Computed values

According to r2SCAN+rVV10, LiPdPb4 [No. 140] has a G-modulus of 16 GPa and an elastic modulus (E) of 44 GPa. According to r2SCAN, Ag2BeSiSe4 [No. 82] has a G-modulus of 19 GPa and an elastic modulus (E) of 52 GPa. According to r2SCAN, BaSm4Si3O12Se [No. 173] has a G-modulus of 51 GPa and an elastic modulus (E) of 132 GPa. At the r2SCAN level, LuAsO4 [I41/a] shows a G-modulus of 84 GPa and an elastic modulus (E) of 216 GPa. At the r2SCAN level, TaAu2 [No. 71] shows a G-modulus of 68 GPa and an elastic modulus (E) of 185 GPa. According to r2SCAN+rVV10, AgMg2GaTe4 [I-42m] has a G-modulus of 14 GPa and an elastic modulus (E) of 39 GPa. According to r2SCAN, Hf3TiO8 [P-1] has a G-modulus of 88 GPa and an elastic modulus (E) of 228 GPa. At the r2SCAN+U level, BaDyFe4O7 [No. 1] shows a G-modulus of 34 GPa and an elastic modulus (E) of 93 GPa. According to r2SCAN+U+rVV10, Cu7RuV8O32 [P1] has a G-modulus of 47 GPa and an elastic modulus (E) of 121 GPa. According to PBEsol, La6Ir2Pt [No. 162] has a G-modulus of 17 GPa and an elastic modulus (E) of 47 GPa. At the r2SCAN level, TaCoB [No. 189] shows a G-modulus of 177 GPa and an elastic modulus (E) of 441 GPa. According to r2SCAN, SrMgH4 [No. 36] has a G-modulus of 29 GPa and an elastic modulus (E) of 70 GPa.